Computed values

According to r2SCAN on HSE06 geometries, the complex formed by a germanium substitutional on aluminum and a nitrogen-site vacancy (GeAl–VN) in AlN (charge -1, spin 1/2, about Cs symmetry, nucleus: N with 3 Al at 1.87 to 1.90 Å and 1 Ge at 2.01 Å, 4.37 Å from the atom with the most spin, mean of 2 alike) (remark: this charge is never the stable one) has an e²Qq/h (¹⁴N) of 1.34 MHz and an atomic spin population (Voronoi partitioning) of 0.028 electrons.

According to r2SCAN on HSE06 geometries, Li on Ga's site next to interstitial Li in wurtzite GaN (P63mc) (charge +1, spin 1, about Cs symmetry, nucleus: N with 4 Ga at 1.93 to 1.95 Å, 2.98 Å from the atom with the most spin, mean of 2 alike) has an e²Qq/h (¹⁴N) of 0.40 MHz and an atomic spin population (Voronoi partitioning) of 0.062 electrons.

At the r2SCAN on HSE06 geometries level, C on B's site next to Mg on B's site in BN (F-43m) (charge +1, spin 1/2, about Cs symmetry, nucleus: N with 4 B at 1.56 to 1.57 Å, 2.33 Å from the atom with the most spin, mean of 2 alike) shows an e²Qq/h (¹⁴N) of 0.43 MHz and an atomic spin population (Voronoi partitioning) of 0.060 electrons.

According to r2SCAN on HSE06 geometries, the complex formed by a hafnium substitutional on silicon and a nitrogen-site vacancy (HfSi–VN) in beta-Si₃N₄ (charge -2, spin 1/2, on the N site with 3 Si at a mean 1.74 Å, about Cs symmetry, nucleus: N with 3 Si at 1.72 to 1.74 Å, 3.6 Å from the atom with the most spin, mean of 2 alike) has an e²Qq/h (¹⁴N) of -2.27 MHz and an atomic spin population (Voronoi partitioning) of 0.039 electrons.